* Pt4RuTa (F-43m): DFT-HSE06 formation energy from the elements -0.14 eV per atom
* GeSe (germanium(II) selenide) (Pmma): DFT-HSE06 (remark: doubtful: it includes the strain energy of another functional's geometry) formation energy from the elements -0.22 eV per atom; vs experiment: GeSe (Pnma): formation enthalpy = -50.3 kJ/mol (298.15 K, fluorine combustion calorimetry)
* Ge5SnS5Te (P3m1): DFT (LDA) (remark: doubtful: it includes the strain energy of another functional's geometry) formation energy from the elements -0.24 eV per atom
* V3IrRh (Cmcm): DFT-r2SCAN formation energy from the elements -0.33 eV per atom